DFT results

- CaLa3Mg5 (space group P4/nmm): r2SCAN E_compound − E_competing phases 10 meV/atom, density of states at the Fermi level 0.72 per eV per atom